Simulation summary

tetragonal LiAg₂PO₄ (I4̄, tetragonal)
functional: r2SCAN
ab-plane effective electron mass: 0.46 m0
electron effective mass along c: 0.55 m0

monoclinic MgZnSe₂ (Cm, monoclinic)
functional: r²SCAN+rVV10
b-axis electron effective mass: 0.17 m0
conduction-band effective mass at 12° from the normal to the (001) plane: 0.19 m0
m_e* at 12° from a: 0.19 m0

Y2Ag3ScTe6 (C2/m)
functional: r²SCAN+rVV10
electron effective mass along an axis tilted 30 degrees from [101]: 0.66 m0
b-axis electron effective mass: 0.80 m0
electron effective mass along an axis tilted 13 degrees from [101̄]: 0.81 m0

triclinic Mn(H₂PO₄)₂·4H₂O (P1̄, triclinic)
functional: r²SCAN+U+rVV10
electron effective mass along an axis tilted 13 degrees from [11̄1̄]: 0.51 m0
effective electron mass m*_e (⊥ to that direction): 0.50 m0

CuSeO3 (C2/m)
functional: r²SCAN+rVV10
electron effective mass along an axis tilted 2 degrees from [101̄]: 2.1 m0
b-axis electron effective mass: 7.9 m0
electron effective mass along an axis tilted 15 degrees from [101]: 15 m0

rhombohedral NaBaY(BO₃)₂ (R3̄, rhombohedral)
functional: r2SCAN
ab-plane effective electron mass: 0.60 m0
electron effective mass along c: 0.44 m0

monoclinic K₄CdPd₃O₈ (C2/m, monoclinic)
functional: r2SCAN
electron effective mass along an axis tilted 5 degrees from [101̄]: 1.2 m0
b-axis electron effective mass: 2.0 m0
conduction-band effective mass at 25° from the normal to the (001) plane: 2.8 m0

Dy₂NiMnO₆ double perovskite
functional: r²SCAN+U
b-axis electron effective mass: 1.9 m0
effective electron mass along c*: 2.1 m0
m_e* along a: 4.3 m0

K2SrCu(NO2)6 (Fmmm)
functional: r2SCAN
m_e* along a: 20 m0

rhombohedral Ti₈O₁₃ (R3̄, rhombohedral)
functional: r²SCAN+U
ab-plane effective electron mass: 9.9 m0
electron effective mass along c: 22 m0

monoclinic Ba₄TeSeS₂ (P2/m, monoclinic)
functional: r²SCAN+rVV10
b-axis electron effective mass: 0.43 m0
m_n* at 2° to the bc-plane normal: 0.44 m0
effective electron mass at 2° to the c direction: 0.45 m0

α-B₆O
functional: r2SCAN
ab-plane effective electron mass: 0.37 m0
electron effective mass along c: 0.28 m0

triclinic C₁₇H₁₆N₂S₃ (P1̄, triclinic)
functional: r²SCAN+rVV10
conduction-band effective mass at 23° to the b direction: 2.4 m0
electron effective mass along an axis tilted 10 degrees from [101̄]: 4.0 m0
electron effective mass along an axis tilted 13 degrees from [11̄1]: 5.2 m0

Sr2Hf7O16 (R-3)
functional: r2SCAN
ab-plane effective electron mass: 2.2 m0
electron effective mass along c: 9.2 m0

tetragonal Li₅CoN₂Br (P4/mmm, tetragonal)
functional: r2SCAN
ab-plane effective electron mass: 2.0 m0
electron effective mass along c: 2.9 m0

monoclinic AuV₂O₆ (C2/c, monoclinic)
functional: r²SCAN+U
effective mass of electrons normal to the (100) plane: 0.53 m0
b-axis electron effective mass: 10 m0
electron effective mass along c: 14 m0

monoclinic TlCo₂SbCl₈ (C2/m, monoclinic)
functional: r²SCAN+U+rVV10
b-axis electron effective mass: 6.8 m0
effective electron mass at 9° to the c direction: 11 m0
m_n* at 9° to the bc-plane normal: 32 m0

monoclinic AmO₂(IO₃)₂ (P2₁/c, monoclinic)
functional: r²SCAN+rVV10
m_e* along a: 1.8 m0
b-axis electron effective mass: 26 m0

KHIBr (Pm)
functional: r²SCAN+rVV10
m_e* along [101]: 0.25 m0
b-axis electron effective mass: 0.52 m0
electron effective mass along an axis tilted 21 degrees from [101̄]: 0.62 m0

orthorhombic LaSe₂ (Pma2, orthorhombic)
functional: r²SCAN+rVV10
m_e* along a: 0.35 m0
b-axis electron effective mass: 0.37 m0
electron effective mass along c: 0.62 m0

triclinic Zn₂MnNbO₆ (P1, triclinic)
functional: r²SCAN+U
effective electron mass at 12° to the c direction: 0.70 m0
m_e* at 12° from a: 0.95 m0

ZrVO4 (P2/c)
functional: r²SCAN+U
m_n* at 39° to the bc-plane normal: 5.5 m0
effective electron mass at 39° to the c direction: 8.3 m0
b-axis electron effective mass: 13 m0

tetragonal Rb₂BaSnSe₄ (I4̄2m, tetragonal)
functional: r²SCAN+rVV10
ab-plane effective electron mass: 0.40 m0
electron effective mass along c: 0.44 m0

CsTl2Bi2Cl9 (P-3m1)
functional: r²SCAN+rVV10
ab-plane effective electron mass: 0.95 m0
electron effective mass along c: 0.55 m0

KLiPaSe3 (Cmcm)
functional: r²SCAN+rVV10
m_e* along a: 3.4 m0
electron effective mass along c: 11 m0
b-axis electron effective mass: 14 m0

orthorhombic RaMn₂O₃ (Immm, orthorhombic)
functional: r²SCAN+U
electron effective mass along c: 0.31 m0
m_e* along a: 0.35 m0
b-axis electron effective mass: 0.38 m0

monoclinic RbBSe₃ (P2₁/c, monoclinic)
functional: r²SCAN+rVV10
effective electron mass at 15° to the c direction: 1.3 m0
b-axis electron effective mass: 2.0 m0
m_n* at 15° to the bc-plane normal: 2.3 m0

monoclinic Gd₄OsBr₄ (C2/c, monoclinic)
functional: r²SCAN+rVV10
electron effective mass along c: 0.80 m0
effective mass of electrons normal to the (100) plane: 6.9 m0
b-axis electron effective mass: 9.6 m0

tetragonal PbTeO₃
functional: r2SCAN
ab-plane effective electron mass: 0.80 m0
electron effective mass along c: 1.1 m0

triclinic C₂H₇K₂NO₁₃V₂ (P1̄, triclinic)
functional: r²SCAN+U+rVV10
m_e* along [11̄0]: 24 m0

monoclinic KFe₂I₈ (C2/m, monoclinic)
functional: r²SCAN+U+rVV10
electron effective mass along an axis tilted 23 degrees from [101]: 2.6 m0
electron effective mass along an axis tilted 12 degrees from [101̄]: 49 m0

trigonal Cs₂SeF₆ (P3̄m1, trigonal)
functional: r2SCAN
ab-plane effective electron mass: 1.3 m0
electron effective mass along c: 5.5 m0